Simulation summary

At the CCSD(T)//ωB97X-D3(BJ) level, the gas-phase ion-pair formation e⁻ + Se(SiMe3)F → SeF⁻ + SiMe3⁺ + e⁻ (remark: not checked against measurements) shows a thermodynamic threshold energy at 0 K of 7.37 eV.
According to CCSD(T)//ωB97X-D3(BJ), the gas-phase dissociative ionization e⁻ + Si(OH)3(OEt) → Si(OH)3 + OEt⁺ (rearranged) + 2 e⁻ (remark: not checked against measurements) has a thermodynamic threshold energy at 0 K of 11.72 eV.
According to r²SCAN-D4//ωB97X-D3(BJ), the gas-phase dissociative ionization e⁻ + SnCl2(OMe2) → SnCl2 + Me2O⁺ + 2 e⁻ (remark: not checked against measurements) has a thermodynamic threshold energy at 0 K of 10.21 eV.
At the r²SCAN-D4//ωB97X-D3(BJ) level, the gas-phase dissociative electron attachment e⁻ + SiMe(CF3) → Si(CF3) + CH3⁻ (remark: not checked against measurements) shows a thermodynamic threshold energy at 0 K of 3.18 eV.
According to ωB97M-V//ωB97X-D3(BJ), AlH(g) + e⁻ → Al⁻(g) + H(g) (remark: not checked against measurements) has a thermodynamic threshold energy at 0 K of 2.80 eV.
At the B2GP-PLYP-D3(BJ)//ωB97X-D3(BJ) level, the gas-phase dissociative electron attachment e⁻ + InCl(OMe) → In(OMe)⁻ + Cl (remark: not checked against measurements) shows a thermodynamic threshold energy at 0 K of 1.82 eV.
According to r²SCAN-D4//ωB97X-D3(BJ), e + Ni(NH$_{3}$) → NH$_{3}$+ + Ni- + e (ion-pair production, gas phase) (remark: not checked against measurements; a ground state's spin is unsure) has a thermodynamic threshold energy at 0 K of 9.65 eV.
According to ωB97M-V//ωB97X-D3(BJ), the reaction InClI$_{2}$(g) + e⁻ → InI$_{2}$(g) + Cl⁻(g) (remark: not checked against measurements) has a thermodynamic threshold energy at 0 K of 0.05 eV.
According to CCSD(T)//ωB97X-D3(BJ), the gas-phase electron-impact dissociative ionization RuFCl3 + e⁻ → F⁺ + RuCl3 + 2e⁻ (remark: not checked against measurements; some of this molecule's thresholds have a large triples correction; a ground state's spin is unsure) has a thermodynamic threshold energy at 0 K of 20.51 eV.
At the ωB97M-V//ωB97X-D3(BJ) level, the gas-phase dissociative ionization e⁻ + MgH(tBu) → MgH⁺ + tBu + 2 e⁻ (remark: not checked against measurements) shows a thermodynamic threshold energy at 0 K of 8.94 eV.
At the B2GP-PLYP-D3(BJ)//ωB97X-D3(BJ) level, the gas-phase dissociative ionization e⁻ + ZrCl2(OtBu) → ZrCl2⁺ + OtBu + 2 e⁻ (remark: not checked against measurements) shows a thermodynamic threshold energy at 0 K of 12.79 eV.
According to PBE0-D3(BJ)//ωB97X-D3(BJ), the gas-phase EI fragmentation pathway GeFBr + e⁻ → GeBr + F⁺ + 2e⁻ (remark: not checked against measurements) has a thermodynamic threshold energy at 0 K of 22.67 eV.
According to r²SCAN-D4//ωB97X-D3(BJ), neutral loss of AsH$_{3}$ on electron ionization of gaseous InCl$_{2}$(AsH$_{3}$) (products: InCl$_{2}$⁺ + AsH$_{3}$ + 2 e⁻) (remark: not checked against measurements) has a thermodynamic threshold energy at 0 K of 8.61 eV.
According to r²SCAN-D4//ωB97X-D3(BJ), the gas-phase dissociative ionization e⁻ + GaMe2(NH2) → GaMe(NH2)⁺ + CH3 + 2 e⁻ (remark: not checked against measurements) has a thermodynamic threshold energy at 0 K of 9.40 eV.
At the r²SCAN-D4//ωB97X-D3(BJ) level, the gas-phase dissociative electron attachment e⁻ + HfCl3Br → HfCl3 + Br⁻ (remark: not checked against measurements) shows a thermodynamic threshold energy at 0 K of 1.25 eV.
At the r²SCAN-D4//ωB97X-D3(BJ) level, the gas-phase dissociative ionization e⁻ + InCl2(OSiMe3) → InCl(OSiMe3) + Cl⁺ + 2 e⁻ (remark: not checked against measurements) shows a thermodynamic threshold energy at 0 K of 16.71 eV.
At the PBE0-D3(BJ)//ωB97X-D3(BJ) level, the gas-phase dissociative electron attachment e⁻ + CH2=CMeCOOMe → CH3C(CH2)C(O)OCH2 + H⁻ (parent molecule: methyl methacrylate) (remark: not checked against measurements; a structure keeps a stray imaginary mode) shows a thermodynamic threshold energy at 0 K of 3.43 eV.
At the r²SCAN-D4//ωB97X-D3(BJ) level, neutral loss of CO on electron ionization of gaseous FeH(CO)$_{2}$ (products: FeH(CO)⁺ + CO + 2 e⁻) (remark: not checked against measurements; a ground state's spin is unsure) shows a thermodynamic threshold energy at 0 K of 9.29 eV.
According to r²SCAN-D4//ωB97X-D3(BJ), the gas-phase ion-pair formation e⁻ + Al(EtCp) → Al⁺ + EtCp⁻ + e⁻ (remark: not checked against measurements) has a thermodynamic threshold energy at 0 K of 8.39 eV.
At the ωB97M-V//ωB97X-D3(BJ) level, the gas-phase ion-pair formation e⁻ + ZnMe(CH2Ph) → ZnMe⁻ + CH2Ph⁺ + e⁻ (remark: not checked against measurements) shows a thermodynamic threshold energy at 0 K of 8.99 eV.
At the ωB97M-V//ωB97X-D3(BJ) level, the gas-phase dissociative electron attachment e⁻ + ScCl2(NHMe) → ScCl2⁻ + NHMe (remark: not checked against measurements) shows a thermodynamic threshold energy at 0 K of 2.47 eV.
At the r²SCAN-D4//ωB97X-D3(BJ) level, the gas-phase dissociative electron attachment e⁻ + Hf(OMe)3(SMe) → Hf(OMe)2(SMe)⁻ + OCH3 (remark: not checked against measurements) shows a thermodynamic threshold energy at 0 K of 4.68 eV.
At the r²SCAN-D4//ωB97X-D3(BJ) level, the electron-induced heterolysis Zr(OH)$_{3}$ → Zr(OH)$_{2}$⁺ + OH⁻ in the gas phase (remark: not checked against measurements) shows a thermodynamic threshold energy at 0 K of 10.08 eV.
According to B2GP-PLYP-D3(BJ)//ωB97X-D3(BJ), the gas-phase dissociative ionization e⁻ + GeMe3(OH) → GeMe3 + OH⁺ + 2 e⁻ (remark: not checked against measurements) has a thermodynamic threshold energy at 0 K of 17.49 eV.
According to B2GP-PLYP-D3(BJ)//ωB97X-D3(BJ), the process e⁻ + W(CO)$_{3}$(NH$_{3}$) → W(CO)$_{2}$(NH$_{3}$)⁻ + CO (DEA, gas phase) (remark: not checked against measurements) has a thermodynamic threshold energy at 0 K of 2.19 eV.
At the PBE0-D3(BJ)//ωB97X-D3(BJ) level, the gas-phase dissociative electron attachment e⁻ + GaMe3(OMe2) → GaMe3⁻ + Me2O (remark: not checked against measurements) shows a thermodynamic threshold energy at 0 K of 0.60 eV.
According to B2GP-PLYP-D3(BJ)//ωB97X-D3(BJ), the gas-phase dissociative electron attachment e⁻ + Mo(NtBu)2(NH2)2 → Mo(NtBu)(NH2)2 + NtBu⁻ (remark: not checked against measurements; a ground state's spin is unsure) has a thermodynamic threshold energy at 0 K of 5.10 eV.
At the ωB97M-V//ωB97X-D3(BJ) level, electron-impact ion-pair formation from gas-phase Si$_{3}$H$_{8}$ giving SiH(SiH$_{3}$)$_{2}$⁺ and H⁻ (remark: not checked against measurements) shows a thermodynamic threshold energy at 0 K of 10.18 eV.
At the B2GP-PLYP-D3(BJ)//ωB97X-D3(BJ) level, the gas-phase ion-pair formation e⁻ + Ru(EtCp)Et(CO)2 → Ru(EtCp)Et(CO)⁻ (rearranged) + CO⁺ + e⁻ (remark: not checked against measurements) shows a thermodynamic threshold energy at 0 K of 15.03 eV.
At the PBE0-D3(BJ)//ωB97X-D3(BJ) level, the gas-phase dissociative electron attachment e⁻ + AlHBr → AlH + Br⁻ (remark: not checked against measurements) shows a thermodynamic threshold energy at 0 K of -0.14 eV.
At the B2GP-PLYP-D3(BJ)//ωB97X-D3(BJ) level, the gas-phase dissociative ionization e⁻ + Ta(SiH3)Cl4 → TaCl4 + SiH3⁺ + 2 e⁻ (remark: not checked against measurements) shows a thermodynamic threshold energy at 0 K of 10.06 eV.
According to CCSD(T)//ωB97X-D3(BJ), the gas-phase dissociative ionization e⁻ + InHMeCl → InHCl⁺ + CH3 + 2 e⁻ (remark: not checked against measurements) has a thermodynamic threshold energy at 0 K of 10.09 eV.